DFT results

Task: estimate the DFT-PBEsol result for Zn2In2GaGe (space group P1).
Answer: theoretical density 7.135 g/cc, mean distance to the closest neighbouring atom 2.663 Å, average nearest-neighbor distance around Ga (CN = 4) 2.687 Å and average nearest-neighbor distance around Ge (CN = 4) 2.648 Å

Q: What does DFT-r2SCAN give for the Hᵢ⁰ defect in In₃Al₄As₇ (space group Cm, monoclinic) (simulation box of 42 atoms)?
A: The greatest distance moved by any host atom is 0.566 Å.

Q: What does r2SCAN+SOC give for the (100) surface of TiIrAu (space group C2/m) (8.7 Å film) (remark: doubtful: it includes the strain energy of another functional's geometry)?
A: The surface formation energy is 1.99 J m-2.

Q: What does SOGGA give for Mo₂Sb₃ (space group C2/m, monoclinic)?
A: The average volume per atom is 20.3 A^3/atom.